NiMnVS4 in Imma; DFT-r2SCAN; volume scaling exponent of the magnetic moment: 1.14; bulk modulus of elasticity: 80.5 GPa